Calculated properties

amorphous InGaZnO4, O atom (bonded to 2 In and 1 Ga; to 2 In, 1 Ga and 1 Zn without the defect; 3.88 Å from the defect) at interstitial H (charge -1; as a hydroxyl; nearest metals Zn at 2.4 Å, In at 2.6 Å, In at 2.6 Å, Zn at 2.8 Å and In at 3.2 Å); HSE06 on r2SCAN geometries (remark: such values missed their lab check; a learned potential made the glass; it may ionize in a larger cell; metals trap two of the electrons, and in HSE06 such forms are almost never as stable as charge +1; includes a lasting rearrangement of the glass); ¹⁷O C_Q: 5.21 MHz